Q: What does r2SCAN give for Ni9N [P4/mmm] (remark: the magnetic order is undecided)?
A: The largest atomic moment is 0.85 μB, the magnetisation is 0.61 T, the size of the spin polarisation at Fermi level is 67 % and the lead of parallel spins over the best other order is 0.0 meV per magnetic atom.